Calculated properties

ωB97M-V//ωB97X-D3(BJ) predicts that the gas-phase dissociation SbH2(iPr)⁻ → SbH(iPr)⁻ + H (remark: not checked against measurements; the ion is at best metastable) has a dissociation energy at 0 K of 0.94 eV. ωB97M-V//ωB97X-D3(BJ) gives WOF4⁺ → O⁺ + WF4 in the gas phase (remark: not checked against measurements) a dissociation energy at 0 K of 7.82 eV.